Simulation summary

We ran r2SCAN+U on V4Mo2O13 (space group C2/m) and found that its volumetric mass density is 4.31 g/cm³ and its DOS at E$_{F}$ is 0.23 per eV per atom.

We ran r2SCAN+rVV10 on orthorhombic ordered CdSe$_{0.75}$S$_{0.25}$ (space group Pmn2$_{1}$) and found that its shear modulus G is 14 GPa and its elastic modulus is 40 GPa.

When orthorhombic Hf$_{3}$Cr$_{2}$Ga$_{6}$ (space group Pmmn) is calculated with DFT-r2SCAN, the average volume per atom is 16.7 A^3/atom.

We ran r2SCAN+rVV10 on orthorhombic LaCd$_{3}$As$_{3}$ (space group Ama2) and found that its volumetric mass density is 6.42 g/cm³, its decomposition energy (negative if stable) is -18 meV/atom and its cohesive energy per atom is 3.15 eV atom⁻¹.